LAK on r²SCAN geometries run on InGaZnO4 in the amorphous phase, O atom (bonded to 2 In and 2 Ga; 3.16 Å from the defect) at an O vacancy holding one H (charge -1; as H on metal; the missing O was bonded to 1 In, 1 Ga and 2 Zn; nearest metals Ga at 1.7 Å, Zn at 2.0 Å, Zn at 2.4 Å, In at 3.1 Å and Ga at 3.2 Å) (remark: such values missed their lab check; a learned potential made the glass; it may ionize in a larger cell; metals trap two of the electrons, and in HSE06 such forms are almost never as stable as charge +1) finished: ¹⁷O quadrupolar coupling constant C_Q = 2.69 MHz